DFT results

VW2CN2 (C2), at 5 GPa | r²SCAN | volume 9.6 Å³/atom
tetragonal MgP2Pb (I-42d, #122) | GGA-PBEsol | hole mass (harmonic mean over directions) 0.158 m_e | shear modulus (Hill average) 21.97 GPa | Young's modulus (Hill average) 57.95 GPa | elastic constant C11 70.18 GPa | elastic constant C12 44.35 GPa
orthorhombic CaGa2Se2Te2 (Cccm, #66) | TASK | theoretical smallest direct gap 1.909 eV
CaSrAu4 (C2/m) | BEEF-vdW | density of states within about 0.4 eV of the Fermi level 0.335 states/eV per atom
cubic MgY2Zn (Fm-3m, #225) | GGA-PBEsol | resistivity at 300 K 84.9 μΩ cm
cristobalite-type AsBO4, under biaxial strain of -1.2% in the (110) plane | GGA-PBEsol | energy relative to the unstrained cell 1.585 meV/atom | mean in-plane stress, positive in tension -1.474 GPa
orthorhombic Pd2Ti3W (Cmmm, #65), under 4.5 GPa pressure | HSE | lowest optical phonon at the zone centre (negative if imaginary) 91.60 cm⁻¹
orthorhombic ClO2Rb (Cmcm, #63), at the lattice parameters of CsO2Cl | GGA-PBEsol (remark: without LO-TO splitting) | highest zone-center phonon 817 cm-1